Simulation summary

Q: What does r2SCAN ΔSCF on r2SCAN+rVV10 geometries give for a surface Ru atom (bonded to O and 9 Ru, and to F of the adsorbate; 1.2 Å below the adsorbate-free surface's top heavy atom; one of 3 alike) beside reacted NF3 (split into FN (on Ru) and 2 × F (on Ru)) on Ru(0001), with a quarter layer of O in hcp hollows (2×2) (coverage 0.99 per nm²) (remark: its lab check passed, but had no case like this; other products may be lower)?
A: The core-level Ru 3d5/2 binding energy (from the Fermi level, calibrated to one measured line) is 280.25 eV, the core-level Ru 3d5/2 binding-energy shift (relative to the substrate's own line) is 0.25 eV, the initial-state part of the Ru 3d5/2 shift (relative to the substrate's own line) is 0.31 eV and the final-state (screening) part of the Ru 3d5/2 shift (relative to the substrate's own line) is -0.06 eV.

Task: estimate the r2SCAN ΔSCF on r2SCAN+rVV10 geometries result for a surface Ru atom (bonded to 6 Al and 4 Ru, and to O of the adsorbate; 0.2 Å above the adsorbate-free surface's top heavy atom; one of 2 alike) beside intact adsorbed O2 on bare RuAl(110) (coverage 1.00 per nm²) (remark: its lab check passed, but had no case like this; its calibration, in a metal, may not carry over; at best metastable, as a reacted form is lower).
Answer: core-level Ru 3d5/2 binding energy (from the Fermi level, calibrated to one measured line) 279.29 eV